Compound & Symmetry & Case & Method & Remark & Result & lab value \\
\hline
FeCuC5N6O & I4mm & +2.4% biaxial strain in the (001) plane & WC & - & largest spin moment on one atom 0.640 μB & - \\
Pb3ZnSTe3 & Amm2 & - & LDA & - & calculated band gap 0.43 eV & - \\
NiAuIn & Imma & +2% uniaxial strain along [010] & PBEsol & - & density of states within about 0.2 eV of the Fermi level 0.451 states/eV per atom; energy relative to the unstrained cell 1.553 meV/atom; uniaxial stress, positive in tension 1.487 GPa & - \\
TaAl3 & Pm-3m & - & r2SCAN & - & phonon-limited resistivity at 300 K 17.6 μΩ cm & TaAl3 (I4/mmm): resistivity = 141.9 μΩ cm \\
monoclinic O$_{6}$Pb$_{2}$TiZr & No. 8 & - & LDA & - & calculated band gap 2.64 eV & - \\
Y2La2ON3 & Pm & - & HSE06 & - & elastic Debye temperature 491.0 K & - \\
tetragonal CdSnTe$_{4}$Zn$_{2}$ & No. 82 & - & PBEsol+D3(BJ) & without LO-TO splitting & top optical phonon 198 cm-1 & - \\
monoclinic Mg$_{3}$O$_{4}$Zn & No. 12 & (100)-plane biaxial strain: +1.5% & PET-OMAD-S (machine-learned potential) & - & mean lattice thermal conductivity at 300 K 9.351 W/(m K); mean lattice thermal conductivity at 300 K with a single isotope of each element 9.589 W/(m K) & - \\